Computed values

cubic intermetallic ThMgNi4 (space group No. 216) / r²SCAN / cell volume per atom: 14.6 Å3/atom
tetragonal silver beryllium indium telluride AgBe2InTe4 (space group No. 82) / r2SCAN+rVV10 / enthalpy of formation: -0.37 eV atom⁻¹
tetragonal LiBePO4 (space group No. 82) / HSE / calculated direct band gap: 9.11 eV / mass density: 2.65 g cm⁻³
rhombohedral yttrium molybdenum oxide YMo3O6 (space group No. 146), element: Mo / PBEsol+U+V (U and V by linear response) / maximum atomic moment m_max within PBEsol+U+V: 1.76 μB